DFT results

Si(110) slab with H atoms on the remaining surface sites, band of the symmetric B-Cl stretch of Cl bonded to B (mixed with the motion of the slab's own bonds; Si-B stretch of B bonded to two Cl and Si; the lower in wavenumber of 2 such; one mode per cell) at the reacting site after the step BCl3(g) → BCl2* + Cl* (at two bonded surface atoms (bare Si and bare Si)), computational cell 1.3 nm² in area | rev-vdW-DF2 (remark: not checked against measurements; the product may have lower forms; less sure, as it couples to atoms that were held) | infrared band strength per cell for out-of-plane polarisation: 1.1 km/mol